Mg2SiO4 (dimagnesium silicate) (space group Cmc21), under 10 GPa / DFT-r2SCAN / longest distance from Si to its first shell of neighbours 1.850 Å / change in volume -4.580 %
orthorhombic tridymite (silicon(IV) oxide) (space group C2221), (100) biaxial strain, ε = +2% / DFT-HSE06 / longest distance from Si to its first shell of neighbours 1.613 Å / strain normal to the (100) plane 1.242 %